DFT results

At the DD-r²SCANH level, HfSi2GeO8 (No. 35) (pressure: 3 GPa) shows a calculated bandgap energy of 6.0 eV.

According to DFT (PBEsol), TaW4N5 (No. 38) has a calculated bandgap energy of 0.0 eV.

At the DFT (PBEsol) level, VRuSb (No. 216) (in the VFeSb lattice) (remark: doubtful: the gap is so narrow that the bands may be crossed or inverted) shows a calculated bandgap energy of 0.1 eV.

At the HSE06 hybrid DFT level, CdZn3S2Se2 (No. 156) shows a calculated bandgap energy of 2.4 eV.

At the HSE06 hybrid DFT level, La2Al3Sn (No. 25) shows a calculated bandgap energy of 0.0 eV.

At the MS1 level, NaRuF6 (No. 148) ((0001)-plane biaxial strain: +1%) shows a calculated bandgap energy of 1.9 eV.

According to HSE12s, Mg2ZnS3 (No. 164) (in the Mg2ZnSe3 lattice) has a calculated bandgap energy of 2.5 eV.

According to PBEsol+SOC, K2H2S (No. 15) has a calculated bandgap energy of 3.7 eV.

According to HSE06+D3(BJ), titanium nitride iodide (No. 129) has a calculated bandgap energy of 1.2 eV.

At the WC level, Mg2ScSn (No. 123) ((001)-plane biaxial strain: -1.2%) shows a calculated bandgap energy of 0.0 eV.

According to HSE06 hybrid DFT, K4SiGeP4 (No. 23) (uniaxial strain ∥ [001]: -2%) has a calculated bandgap energy of 1.9 eV.

According to HSE06 hybrid DFT, InAlBP3 (No. 8) (in the InAlBAs3 lattice) has a calculated bandgap energy of 1.4 eV.

According to CAM-B3LYP, Ga3Al2BAs6 (No. 156) ((0001)-plane biaxial strain: +0.8%) has a calculated bandgap energy of 3.3 eV.

According to HSE06 hybrid DFT, SrIn2 (Imma) has a calculated bandgap energy of 0.0 eV.

At the DFT (PBEsol) level, aluminium tetraoxycarbide (No. 36) shows a calculated bandgap energy of 3.8 eV.

According to revTPSS, HfZrSnSe6 (No. 149) ((0001)-plane biaxial strain: -0.5%) has a calculated bandgap energy of 0.0 eV.

At the HSE06 hybrid DFT level, CsNaLiTaS4 (I-4) (at 2 GPa) shows a calculated bandgap energy of 3.5 eV.

At the PBEsol+SOC level, MnCo3Se4 (No. 215) (remark: doubtful) shows a calculated bandgap energy of 0.0 eV.

According to HSE06 hybrid DFT, Nb3CuAu2Zn6 (No. 65) has a calculated bandgap energy of 0.0 eV.

At the EV93 level, Ge4SSeTe2 (No. 160) ((0001)-plane biaxial strain: -1%) shows a calculated bandgap energy of 0.3 eV.

According to DD-r²SCANH, lanthanum yttriate (No. 164) (uniaxial strain ∥ [0001]: +1%) has a calculated bandgap energy of 6.3 eV.

According to HSE06 hybrid DFT, Cs4TeSeS4 (Cm) has a calculated bandgap energy of 2.2 eV.

At the B1WC level, 3R-molybdenum(IV) telluride shows a calculated bandgap energy of 1.5 eV. In the lab, MoTe2 (P63/mmc) shows a band gap of 1.04 eV (unstrained, layered flake in photodetector).

At the PBEsol+D3(BJ) level, CaMg2S3 (P-3m1) shows a calculated bandgap energy of 2.6 eV.

At the HSE06 hybrid DFT level, CdZn5Te6 (No. 156) shows a calculated bandgap energy of 1.9 eV.

According to HISS+SOC, ZnInGaHfN4 (No. 6) has a calculated bandgap energy of 2.3 eV.

According to evGW0@r²SCAN, AgZnAsS4 (No. 82) has a calculated bandgap energy of 2.9 eV.

At the r2SCAN meta-GGA level, InAl3PAs3 (No. 25) (uniaxial strain ∥ [010]: -2%) shows a calculated bandgap energy of 1.4 eV.

At the HSE06 hybrid DFT level, CsRbCaClI3 (No. 44) shows a calculated bandgap energy of 5.0 eV.

At the DFT (PBEsol) level, magnesium aluminium oxide spinel shows a calculated bandgap energy of 5.2 eV.

At the DFT (PBEsol) level, Pd3Zn (No. 47) (in the Rh3Zn lattice) shows a calculated bandgap energy of 0.0 eV.

According to HSE06 hybrid DFT, NaGeAs (No. 160) (in the NaGeP lattice) has a calculated bandgap energy of 1.1 eV.